P6/mmm YCu5(0001) contact on F-43m AlSb(111)B, coincidence cell 2 by r2SCAN+rVV10 with HSE06 band edges (remark: this method failed a lab check: a barrier's change between two metals on one substrate) => Schottky barrier to the conduction band 1.14 eV, Schottky barrier to the valence band 0.416 eV
Pnnm Zr2Se(100) contact on Fm-3m Xe(111) by r2SCAN+rVV10 with HSE06 band edges (remark: this method failed a lab check: a barrier's change between two metals on one substrate) => Schottky barrier to the conduction band 2.50 eV, Schottky barrier to the valence band 4.47 eV
Fm-3m Co2FeSi(111) contact on P6_3mc CdBr2(0001) [4H polytype] by r2SCAN+rVV10 with HSE06 band edges (remark: this method failed a lab check: a barrier's change between two metals on one substrate) => Schottky barrier to the conduction band 0.00625 eV, Schottky barrier to the valence band 3.88 eV
monolayer MoSSe (Se side down) on Ag(100) by r2SCAN+rVV10 with HSE06 band edges (remark: this method failed a lab check: a barrier's change between two contacts, against spectra) => Schottky barrier to the conduction band 0.661 eV, Schottky barrier to the valence band 1.29 eV
Ga/BP(110) contact by r2SCAN with HSE06 band edges (remark: this method failed a lab check: a barrier's change between two contacts on one III–V crystal; this method failed a lab check: a barrier's change between two nitrides or other such compounds on Si or Ge) => Schottky barrier to the conduction band 1.46 eV, Schottky barrier to the valence band 0.490 eV
TiC(100)/single-layer GeSe junction by r2SCAN+rVV10 with HSE06 band edges (remark: the sheet didn't stay whole; this method failed a lab check: a barrier's change between two contacts, against spectra) => Schottky barrier to the conduction band 1.54 eV, Schottky barrier to the valence band 0.335 eV
P6/mmm LaGa2(10-12) contact on Fm-3m LiF(100) by r2SCAN+rVV10 with HSE06 band edges (remark: this method failed a lab check: a barrier's change between two metals on one substrate) => Schottky barrier to the conduction band 4.47 eV, Schottky barrier to the valence band 7.38 eV
Cmcm CaAg(001) on F-43m BAs(111)A, fit 3 by r2SCAN+rVV10 with HSE06 band edges (remark: this method failed a lab check: a barrier's change between two metals on one substrate) => Schottky barrier to the conduction band 1.24 eV, Schottky barrier to the valence band 0.514 eV
ZrGe/Si(001) contact by r2SCAN with HSE06 band edges => Schottky barrier to the conduction band 0.324 eV, Schottky barrier to the valence band 0.795 eV
Fm-3m Au(111) contact on P4_2/mnm SnO2(110), coincidence cell 4 by r2SCAN+rVV10 with HSE06 band edges (remark: this method failed a lab check: a barrier's change between two metals on one substrate) => Schottky barrier to the conduction band -0.0578 eV, Schottky barrier to the valence band 2.91 eV [observed: Au on SnO2: Schottky barrier for electrons = 0.98 eV (298 K, photoresponse)]
amorphous La0.6P0.4O1.9 on 4H-SiC by r2SCAN with hybrid band edges (remark: a learned potential made the glass; this method failed a lab check: barrier for electrons) => electron tunneling barrier 2.27 eV
Ag/InAs(110) contact by r2SCAN with HSE06 band edges (remark: this method failed a lab check: a barrier's change between two contacts on one III–V crystal; this method failed a lab check: a barrier's change between two nitrides or other such compounds on Si or Ge) => Schottky barrier to the conduction band -0.305 eV, Schottky barrier to the valence band 0.555 eV
Ti/Ga2AsSb(110) contact by r2SCAN with HSE06 band edges (remark: this method failed a lab check: a barrier's change between two contacts on one III–V crystal; this method failed a lab check: a barrier's change between two nitrides or other such compounds on Si or Ge) => Schottky barrier to the conduction band 0.0910 eV, Schottky barrier to the valence band 0.321 eV
P63/mmc Cr2AlC(0001) on F-43m ZnS(111)B, fit 2 by r2SCAN+rVV10 with HSE06 band edges (remark: this method failed a lab check: a barrier's change between two metals on one substrate) => Schottky barrier to the conduction band 1.16 eV, Schottky barrier to the valence band 2.24 eV
Fm-3m VH2(111) on P63/mmc Li3As(0001), fit 2 by r2SCAN+rVV10 with HSE06 band edges (remark: this method failed a lab check: a barrier's change between two metals on one substrate) => Schottky barrier to the conduction band 0.784 eV, Schottky barrier to the valence band 0.297 eV
P4/mmm FePt(100) contact on R-3c LaAlO3(10-14) by r2SCAN+rVV10 with HSE06 band edges (remark: this method failed a lab check: a barrier's change between two metals on one substrate) => Schottky barrier to the conduction band 1.58 eV, Schottky barrier to the valence band 3.67 eV
P6_3/mmc Mg(10-10) contact on Pmc2_1 AlGaN2(010) [wurtzite (10-10)], coincidence cell 3 by r2SCAN+rVV10 with HSE06 band edges (remark: this method failed a lab check: a barrier's change between two metals on one substrate) => Schottky barrier to the conduction band 2.17 eV, Schottky barrier to the valence band 2.22 eV
Fm-3m Pb(111) contact on Fm-3m Cs2GeF6(111) by r2SCAN+rVV10 with HSE06 band edges (remark: this method failed a lab check: a barrier's change between two metals on one substrate) => Schottky barrier to the conduction band 2.47 eV, Schottky barrier to the valence band 6.33 eV
Fm-3m Pt(111) contact on P6_3mc InN(0001)B, coincidence cell 2 by r2SCAN+rVV10 with HSE06 band edges (remark: this method failed a lab check: a barrier's change between two metals on one substrate) => Schottky barrier to the conduction band -0.639 eV, Schottky barrier to the valence band 1.32 eV
Pb(111)/single-layer SnS2 junction by r2SCAN+rVV10 with HSE06 band edges (remark: this method failed a lab check: a barrier's change between two contacts, against spectra) => Schottky barrier to the conduction band 0.163 eV, Schottky barrier to the valence band 2.30 eV
P6_3/mmc Lu(10-10) contact on Fm-3m CaS(100) by r2SCAN+rVV10 with HSE06 band edges (remark: this method failed a lab check: a barrier's change between two metals on one substrate) => Schottky barrier to the conduction band 0.247 eV, Schottky barrier to the valence band 3.15 eV
Pm-3m ZrRu(100) contact on P2_1/c HfO2(11-1) by r2SCAN+rVV10 with HSE06 band edges (remark: this method failed a lab check: a barrier's change between two metals on one substrate) => Schottky barrier to the conduction band 1.26 eV, Schottky barrier to the valence band 4.41 eV
P-6m2 WC(10-11) contact on Fm-3m Li3Sb(110), coincidence cell 2 by r2SCAN+rVV10 with HSE06 band edges (remark: this method failed a lab check: a barrier's change between two metals on one substrate) => Schottky barrier to the conduction band 0.538 eV, Schottky barrier to the valence band 0.490 eV
P21/m MoTe2(001) on Fm-3m Cs2ZrCl6(111) by r2SCAN+rVV10 with HSE06 band edges (remark: this method failed a lab check: a barrier's change between two metals on one substrate) => Schottky barrier to the conduction band 1.83 eV, Schottky barrier to the valence band 3.10 eV